Calculated properties

| Crystal | Space group | Method | Result |
|---|---|---|---|
| As2SeS2 | #14 | r²SCAN+rVV10 shifted to the HSE06 gap | calculated onset energy in excess of the band gap Eg 0.62 eV; threshold energy for direct absorption of 10 per micrometer 2.84 eV; absorption coefficient at 589 nm from direct transitions 0.086 per μm; photovoltaic efficiency limit of a 0.5 μm film from direct optical transitions 11.1 % |
| CaAcAl3O7 | #4 | DFT (r2SCAN) | cell volume per atom 13 A^3/atom |
| MgPdTi6S12 | C2/m | DFT (r2SCAN) | 4d orbital population per Pd atom (occupied states) 9.0; centre of gravity of the occupied Pd 4d states with respect to the Fermi energy -2.86 eV; 3d orbital population per Ti atom (occupied states) 2.7; centre of gravity of the occupied Ti 3d states with respect to the Fermi energy -3.55 eV; 3p orbital population per S atom (occupied states) 4.7; centre of gravity of the occupied S 3p states with respect to the Fermi energy -3.94 eV |
| LaCuZn | P-6m2 | DFT (r2SCAN) | 5d orbital population per La atom (occupied states) 2.6; centre of gravity of the occupied La 5d states with respect to the Fermi energy -2.06 eV; 4f orbital population per La atom (occupied states) 0.2; centre of gravity of the occupied La 4f states with respect to the Fermi energy -1.39 eV; 3d orbital population per Cu atom (occupied states) 9.7; centre of gravity of the occupied Cu 3d states with respect to the Fermi energy -3.14 eV |